At the r2SCAN level, cubic BaSnO3 (Pm-3m) shows a bulk modulus K of 159 GPa. In experiments on it, the bulk modulus is 145.87 GPa (ceramic, 298 K, 95% dense, derived from measured E and G). At the r2SCAN level, Bi1 Sb3 (R3m, rhombohedral) shows a bulk modulus K of 32 GPa. According to r2SCAN, MgAlF5 (C2/c) has a bulk modulus K of 62 GPa. According to r²SCAN+rVV10, Co1 Mo1 Te4 (P6₃/mmc, hexagonal) has a bulk modulus K of 46 GPa. According to r2SCAN, Cu3 Pd1 (I4/mmm, tetragonal) has a bulk modulus K of 169 GPa. At the r²SCAN+U level, double perovskite Ba₂NiMoO₆ shows a bulk modulus K of 144 GPa. According to r²SCAN+U, Tl3MnO4 (P63) has a bulk modulus K of 11 GPa. At the r2SCAN level, C1 N2 Re3 W4 (P6̄m2, hexagonal) shows a bulk modulus K of 383 GPa. At the r2SCAN level, Br4 Cs1 I4 In5 O12 Te4 (P1, triclinic) shows a bulk modulus K of 15 GPa. According to r²SCAN+U+rVV10, Ba2 Cu1 F6 (Cmce, orthorhombic) has a bulk modulus K of 68 GPa. At the r²SCAN+rVV10 level, Y6Bi5Te7 (Pmm2) shows a bulk modulus K of 63 GPa. According to r2SCAN, TaBeB (P-6m2) has a bulk modulus K of 255 GPa. At the r2SCAN level, CaSc3O5 (Cmcm) shows a bulk modulus K of 165 GPa. At the r2SCAN level, ScHf3C4 (Pm-3m) shows a bulk modulus K of 224 GPa. According to r2SCAN, Ir2 Sb2 Ta1 Y1 (I4̄2d, tetragonal) has a bulk modulus K of 151 GPa. At the r²SCAN+U level, Co1 Li1 O4 Si1 (P4₁22, tetragonal) shows a bulk modulus K of 189 GPa. At the r2SCAN level, Co3 O6 Y1 (C2/c, monoclinic) shows a bulk modulus K of 171 GPa. At the r2SCAN level, LiGaNbN3 (P21) shows a bulk modulus K of 115 GPa. At the r2SCAN level, Al1 Ca3 Pd3 (Cmcm, orthorhombic) shows a bulk modulus K of 61 GPa. According to r2SCAN, VFeSb (F-43m) has a bulk modulus K of 66 GPa. According to r²SCAN+rVV10, Ga2 Hf1 Ir2 Ru1 (P3̄m1, trigonal) has a bulk modulus K of 241 GPa. According to r2SCAN, Cu3 Ge1 (P6₃cm, hexagonal) has a bulk modulus K of 132 GPa. According to r2SCAN, Pa3Tc2RhSn3 (C2/m) has a bulk modulus K of 90 GPa. At the r2SCAN level, Ir6 Ru1 V1 (P4₃32, cubic) shows a bulk modulus K of 354 GPa. According to r²SCAN+D4, Ag2 Li4 Te3 (P3̄m1, trigonal) has a bulk modulus K of 34 GPa. At the r2SCAN level, B4 N1 Ti5 Zn1 (Pmmm, orthorhombic) shows a bulk modulus K of 206 GPa. At the r²SCAN+rVV10 level, Ca1 O4 S1 (I4̄2m, tetragonal) shows a bulk modulus K of 75 GPa. In experiments on Ca1 O4 S1 (anhydrite, Cmcm), the bulk modulus is 56.1 GPa (adiabatic). At the r2SCAN level, O8 Sc1 Ta1 Zr2 (P1̄, triclinic) shows a bulk modulus K of 227 GPa. At the r2SCAN level, CuBSe2 (P-4m2) shows a bulk modulus K of 97 GPa. At the r2SCAN level, Ga2 Mo1 Sn1 Ta8 (P4₂/mmc, tetragonal) shows a bulk modulus K of 194 GPa. At the r2SCAN level, Ca1 Cd1 F4 (I4₁/amd, tetragonal) shows a bulk modulus K of 101 GPa. According to r2SCAN, Y5RhAu9 (I4mm) has a bulk modulus K of 110 GPa.